First-principles data

Compound & Symmetry & System & Functional & Remark & Impurity–vacancy binding energy (positive if attractive) [eV] \\
\hline
OsAl & #221 & vacancy-assisted sodium migration, substitutional on the Al site, paired with V_Al & r²SCAN & not checked against measurements; a lower, disordered structure isn't counted; in the lowest pair an atom of Os has filled the Al vacancy and left its own site empty & 0.74 \\